Computed values

Formula & Symmetry & Theory & Remark & Highest Γ-point phonon frequency [cm-1] \\
\hline
Co4Ni3Ag & P2/m & EAM (force field) & without LO-TO splitting & 305 \\
CuHfF$_6$ & R-3 & PET-OMat-S (machine-learned potential) & without LO-TO splitting & 618 \\